Calculated properties

PBEsol gives MgCu2-type Pt2Sr (same cell size and shape as BaPt2) a mean nearest-neighbour (NN) spacing of 2.951 Å and a mean Sr-site bond distance (CN = 16) of 3.308 Å.
PBE+D3(BJ) predicts that As2P5Br3 (space group Cm) (on the lattice of As2P5Cl3) (remark: doubtful) has an electronic density of states near the Fermi level (within about 0.2 eV) of 0.276 states/eV per atom.
r2SCAN+SOC predicts that cubic SnTe has a bulk modulus of 44 GPa. In the lab, SnTe (Fm-3m) shows a bulk modulus of 43.5 GPa (cubic, 300 K).
MACE-MPA-0 (machine-learned potential) predicts that Li2RbSb (space group Fm-3m, no. 225) has a ΔHf of -0.4 eV per atom.
SevenNet-l3i5 (machine-learned potential) gives AlGaN6Y4 (space group Cm, no. 8) a bulk modulus of 114 GPa.
r2SCAN predicts that GaAlPSb (space group Pm) has a cell volume per atom of 24 A^3/atom.
HSE06@PBE predicts that a free-standing 2D crystal of GaInSe2 (remark: doubtful) has a CBM depth below vacuum of 3.8 eV.
GW (G0W0@PBE) predicts that Li2CaGeO4 (space group I-42m) has a theoretical lowest direct band-gap energy E_dir of 6.714 eV.
PBE gives a free-standing 2D crystal of S3SeW2 (remark: doubtful) a CBM depth below vacuum of 3.9 eV.
PBE+D3(BJ) predicts that Cl4CuZn (space group P-4m2, no. 115) ((001) plane strained biaxially by -0.75%) has an a-axis lattice constant of 3.612 Å, a c-axis length of 10.69 Å, a density of 3.223 g/cc, a mean nearest-neighbour (NN) spacing of 2.263 Å, a shortest bond length from Cu to its first coordination sphere of 2.244 Å and a maximum distance from Cu to its first-shell neighbors of 2.244 Å.
PET-OMat-S (machine-learned potential) predicts that CN2Ta2W (space group Pm, no. 6) has a G_Hill of 161.5 GPa, a polycrystalline Young's modulus (Hill) of 412.9 GPa, a VRH Poisson's ratio of 0.279, a speed of sound (longitudinal, polycrystalline) of 6.101 km s⁻¹, a transverse wave speed cT in a polycrystalline solid of 3.380 km s⁻¹ and a Debye temperature derived from elastic moduli of 497.1 K.
PBE predicts that HfO8TiV2 (space group P2, no. 3) ((001) plane strained biaxially by +1.6%) has an a-axis lattice constant of 5.517 Å, a unit-cell parameter b of 5.529 Å, a c-axis length of 5.515 Å, a density of 5.207 g/cc, a mean nearest-neighbour (NN) spacing of 1.942 Å and a shortest bond length from V to its first coordination sphere of 1.926 Å.